Calculated properties

Crystal	Space group	experiment	Theory	Result
monoclinic GeAsSe	No. 12	-	r2SCAN+rVV10	calculated band gap 0.65 eV
tetragonal HfCoGa2	No. 107	-	r2SCAN	density 10.54 g/cm³; energy above competing phases -27 meV/atom; cohesive energy 4.67 eV/atom; states at Fermi level 0.41 per eV per atom
La2Os	Pnma	-	revTPSS	formation energy 0.01 eV/atom
monoclinic Sr3Al2O6	No. 14	Sr3Al2O6 (Pa-3): band gap = 6.3 eV	HSE06	calculated least direct gap 4.66 eV
monoclinic SrInF5	No. 15	-	DD-r2SCANH with spin-orbit coupling	excess of the least direct gap over the band gap by DD-r2SCANH 0.00 eV
monoclinic Li4Sr3Ge2N6(112)	No. 12	-	r2SCAN	surface energy 0.84 J/m2
rhombohedral RbBiS2(10-14)	No. 166	-	r2SCAN+rVV10	ionization energy 4.56 eV
TlFeF6	R-3	-	r2SCAN+U	volume 13.9 Å³/atom
orthorhombic YMn2B6(110)	No. 71	-	r2SCAN	work function 3.78 eV
hexagonal MnOs	No. 187	-	r2SCAN	volume 13.7 Å³/atom
K2AuP	Cmcm	-	r2SCAN+rVV10	net magnetic moment 0.00 μB/atom
rhombohedral Ce3As2N2	No. 166	-	r2SCAN	shear modulus 47 GPa; Young's modulus 122 GPa
orthorhombic LaMn4Si2	No. 65	-	r2SCAN, at 300 K with vibrations	volume at 300 K with vibrations by r2SCAN 17.94 Å³ per atom
rhombohedral AgRhS2	No. 160	-	r2SCAN	mass that the first step gives off as S 5.8 %
orthorhombic Hf2MoO6	No. 60	-	HSE06	calculated band gap 1.72 eV
tetragonal Cu4TiS4	No. 121	-	HSE06	calculated band gap 2.40 eV